DFT results

Crystal  Symmetry  Functional  Remark  net magnetic moment μ [Bohr magnetons per atom]
Y2NiRu  Fm-3m  r²SCAN  the magnetic order is undecided  0.09
K6Tl3Hg10VS20  C2  r2SCAN+rVV10  -  0.00
Ba3Ta3O10  C2/m  r²SCAN  -  0.00
K3VO4  P63  r²SCAN  -  0.00
Hf12Si13  P2/m  r²SCAN  -  0.00
K2Zn6O7  P42/mnm  r2SCAN+rVV10  -  0.00
NaCo4GeO10  C2/m  r²SCAN  -  0.06
HgZnSn2P4  I-42m  HSE  -  0.00
Ga2AlRhO6  P21/m  HSE  -  0.00
TaSbO4F2  Pnma  r2SCAN+rVV10  -  0.00
W7ReSi4  P4mm  r²SCAN  -  0.00
CuTaO3  C2/m  r²SCAN  -  0.00